Calculated properties

We ran r²SCAN on BaPt2Ni (R-3m) and found that its ρph(300 K) in the ab plane is 8.288 μΩ·cm, its c-axis resistivity due to electron-phonon scattering at 300 K is 120.2 μΩ·cm, its λep is 0.289 and its electronic mean free path ℓ at 300 K is 11.34 nm.
When Nb4C3 (I4/mmm, #139) is calculated with r²SCAN, the ρph(300 K) in the ab plane is 41.17 μΩ·cm, the c-axis resistivity due to electron-phonon scattering at 300 K is 92.51 μΩ·cm, the λep is 0.781 and the electronic mean free path ℓ at 300 K is 3.672 nm.
We ran r²SCAN on Hf4AuSiC2 (P-6m2, #187) and found that its ρph(300 K) in the ab plane is 33.61 μΩ·cm, its c-axis resistivity due to electron-phonon scattering at 300 K is 107.1 μΩ·cm, its λep is 0.501 and its electronic mean free path ℓ at 300 K is 4.888 nm.
We ran r²SCAN on Zr4Au (I4/mmm, #139) and found that its ρph(300 K) in the ab plane is 64.12 μΩ·cm, its c-axis resistivity due to electron-phonon scattering at 300 K is 90.70 μΩ·cm, its λep is 0.714 and its electronic mean free path ℓ at 300 K is 2.949 nm.